First-principles data

Calculations on SnSiS₄ in I4̄, no. 82 with r2SCAN yield a crystal density of 2.98 g/cm3, an E_compound − E_competing phases of 33 meV/atom and an atomization energy per atom of 3.88 eV atom⁻¹.
With r2SCAN+U, we obtain for LuY8Mn7O24 in P-1 a mean atomic volume of 11.6 Å^3/atom.